Computed values

HSE06 gives tin substituting for molybdenum (Sn_Mo) in 2H-molybdenum disulphide a Sn–S nearest-neighbour bond length for charge 0 of 2.51 Å, an off-center displacement of Sn (charge state 0) of 0.04 Å, a Sn–S nearest-neighbour bond length for charge -1 of 2.49 Å, an off-center displacement of Sn (charge state -1) of 0.06 Å, a Sn–S nearest-neighbour bond length for charge -2 of 2.49 Å and an off-center displacement of Sn (charge state -2) of 0.03 Å.
r2SCAN+rVV10 predicts that tin substituting for sulfur (Sn_S) in 1T-hafnium disulphide in #164 (remark: this charge state isn't settled) has a Sn–S nearest-neighbour bond length for charge +4 of 2.58 Å, an off-center displacement of Sn (charge state +4) of 1.36 Å, a Sn–Hf nearest-neighbour bond length for charge 0 of 2.95 Å, an off-center displacement of Sn (charge state 0) of 0.54 Å, a Sn–Hf nearest-neighbour bond length for charge -1 of 2.87 Å and an off-center displacement of Sn (charge state -1) of 0.57 Å.
r2SCAN+rVV10 predicts that Sn on W's site in 2H-WS2 in P63/mmc has a Sn–S nearest-neighbour bond length for charge -1 of 2.50 Å, an off-center displacement of Sn (charge state -1) of 0.07 Å, a Sn–S nearest-neighbour bond length for charge -2 of 2.50 Å and an off-center displacement of Sn (charge state -2) of 0.03 Å.